DFT results

HSE run on hexagonal gallium nitride, F(N)-v(Ga) associate, charge 0, spin 1/2, about C1 symmetry, nucleus: Ga with 4 N at 1.92 to 1.96 Å, 1.92 Å from the atom with the most spin (remark: the isotropic part lacks core polarization) finished: isotropic hyperfine parameter a(⁶⁹Ga) = -99.7 MHz, dipolar hyperfine coupling T(⁶⁹Ga) (A∥ = A_iso + 2T) = 0.95 MHz